1. hydroxylated α-cristobalite SiO2(101) (single silanols, 4.9 OH/nm²), reaction O-Al(iBu)2* → O-AlH(iBu)* + Me2C=CH2 (β-hydride elimination; following O-H* + Al(iBu)3 → O-Al(iBu)2* + isobutane; the grafted Al is bonded to one O and one OH of the surface), A_cell = 1.63 nm²: r²SCAN+rVV10 d(Al–H) of the new bond in the product 1.59 Å